First-principles data

compound & symmetry & method & volume [Å³/atom] \\
\hline
RbLi2Bi & Pmmn & r²SCAN+rVV10 & 30.6 \\
Cd$_{2}$BeTe$_{3}$ & No. 9 & r²SCAN+rVV10 & 29.9 \\
CrZr$_{31}$O$_{15}$N$_{33}$ & No. 1 & r²SCAN & 13.0 \\
Sb$_{2}$SiO$_{5}$ & No. 36 & r²SCAN & 13.7 \\
Y$_{7}$Sc$_{4}$ReN$_{12}$ & No. 156 & r²SCANh & 13.0 \\
MgBeSi2As4 & I-4 & HSE & 21.1 \\
ScZr$_{2}$V$_{3}$N$_{3}$ & No. 129 & r²SCAN & 12.7 \\
Li$_{2}$AlB$_{4}$ & No. 166 & r²SCAN & 10.4 \\
Eu2RuH6 & Fm-3m & r²SCAN+rVV10 & 11.4 \\
InGaTe$_{2}$ & No. 160 & r²SCAN & 34.5 \\
Cs2BeAlTiO4(AsO4) & Pc & r²SCAN & 16.7 \\
Sc$_{3}$Zr$_{3}$Ni$_{2}$ & No. 8 & r²SCAN & 20.3 \\
PtBiSb & P213 & r²SCAN & 24.4 \\
La$_{2}$Mg$_{17}$O$_{20}$ & No. 63 & r²SCAN+U & 10.6 \\
NdZnAsO & No. 166 & r²SCAN & 19.0 \\
LiHCO3 & P-1 & r²SCAN+rVV10 & 9.5 \\